Simulation summary

According to HSE06 + SOC, ZnSe/Hg0.125Zn0.875Se on ZnSe(110) has a conduction band offset ΔE_c (positive if lower in ZnSe) of -0.280 eV, a valence band offset ΔE_v (positive if lower in Hg0.125Zn0.875Se) of -0.193 eV, a calculated energy gap of ZnSe of 2.323 eV and a calculated energy gap of Hg0.125Zn0.875Se of 1.851 eV.

At the HSE06 + SOC level, In0.5Al0.5P/GaP0.6875Sb0.3125 on GaAs(001) shows a conduction band offset ΔE_c (positive if lower in In0.5Al0.5P) of 0.176 eV, a valence band offset ΔE_v (positive if lower in GaP0.6875Sb0.3125) of -0.920 eV, a calculated energy gap of In0.5Al0.5P of 2.199 eV and a calculated energy gap of GaP0.6875Sb0.3125 of 1.456 eV.

At the a dielectric-dependent hybrid + SOC level, the LaGaO3/La0.5Bi0.5GaO3 heterojunction, strained to La0.5Y0.5ScO3 (001) (remark: this method failed a lab check: barrier for electrons) shows a conduction band offset ΔE_c (positive if lower in LaGaO3) of -0.681 eV.

According to HSE06 + SOC, the Si0.6875Ge0.28125Sn0.03125/Ge heterojunction, strained to Ge (001) has a conduction band offset ΔE_c (positive if lower in Si0.6875Ge0.28125Sn0.03125) of 0.467 eV, a valence band offset ΔE_v (positive if lower in Ge) of -0.372 eV, a calculated energy gap of Si0.6875Ge0.28125Sn0.03125 of 0.620 eV and a calculated energy gap of Ge of 0.716 eV.

According to HSE06 + SOC, the Si0.40625Ge0.59375/Si heterojunction, strained to Ge (001) has a conduction band offset ΔE_c (positive if lower in Si0.40625Ge0.59375) of -0.527 eV, a valence band offset ΔE_v (positive if lower in Si) of 0.285 eV, a calculated energy gap of Si0.40625Ge0.59375 of 0.710 eV and a calculated energy gap of Si of 0.469 eV.

According to a dielectric-dependent hybrid + SOC, the BaSn0.75Ti0.25O3/Ba0.5Pb0.5SnO3 heterojunction, strained to KTa0.75Nb0.25O3 (001) (remark: this method failed a lab check: barrier for electrons) has a conduction band offset ΔE_c (positive if lower in BaSn0.75Ti0.25O3) of -0.957 eV.

According to HSE06 + SOC, the AlSb/CdS0.625Te0.375 heterojunction, strained to GaSb (110) (remark: this method failed a lab check: barrier for electrons) has a conduction band offset ΔE_c (positive if lower in AlSb) of -1.109 eV.

According to HSE06 + SOC, the In0.5625Al0.1875Ga0.25P/Al0.9375Ga0.0625As heterojunction, strained to GaAs (110) has a conduction band offset ΔE_c (positive if lower in In0.5625Al0.1875Ga0.25P) of -0.103 eV, a valence band offset ΔE_v (positive if lower in Al0.9375Ga0.0625As) of -0.018 eV, a calculated energy gap of In0.5625Al0.1875Ga0.25P of 2.085 eV and a calculated energy gap of Al0.9375Ga0.0625As of 1.964 eV.